First-principles data

gaseous BCl(NH2), name: amidochloroboron
functional: ωB97M-V//ωB97X-D3(BJ)
B 2s weight in the excess-electron MO of the relaxed anion: 39 %
B 2p weight in the excess-electron MO of the relaxed anion: 35 %
Cl 3p weight in the excess-electron MO of the relaxed anion: 8 %
H 1s weight in the excess-electron MO of the relaxed anion: 5 %
proportion of the added electron's orbital lying outside the occupied shells of the free atoms at the optimized anion geometry: 11 %
rms radius of the added electron's orbital at the anion equilibrium geometry: 1.8 Å